Simulation summary

At the LDA level, MgCd3S4 (I-42m) shows a calculated bandgap energy of 1.36 eV.